DFT results

Task: estimate the DFT-r2SCAN result for RbNa11Rh6F36 (P3, trigonal).
Answer: D_calc 3.82 g/cm³, E_hull (compound itself excluded from the hull) 34 meV per atom and crystal binding energy relative to isolated atoms 3.77 eV/atom